We ran PBEsol+D3 on Al7GaP3As4Sb (space group Pm, monoclinic) and found that its electron effective mass m* is 0.30 m_e.